crystal	case	functional	remark	log10 of the uptake rate on Mo(110) over that on Si3N4 (150 °C)	log10 of the uptake rate on Mo(110) over that on Si3N4 (250 °C)	log10 of the uptake rate on Mo(110) over that on Si3N4 (350 °C)
adsorbate-free Mo(110) against non-crystalline Si3N4 with 4.3 NH2 and 4.3 NH per square nanometre	initial uptake of bis(ethylbenzene)molybdenum after the inhibitor butanal (100 Pa; a layer with a one-molecule gap in each cell wherever it stays), precursor supplied at 10 Pa	transition-state theory on optB88-vdW//r2SCAN+rVV10 (no better than guessing on published processes)	r2SCAN+rVV10 missed its lab check on sticking probabilities; first steps on ideal surfaces, not a film's selectivity; one patch of a glass that a learned potential made; the slab has a lower form; this approach missed its lab check on selectivity; uptake on Mo(110) may be too high; uptake on Si3N4 is rough	-1.7	-1.2	-0.9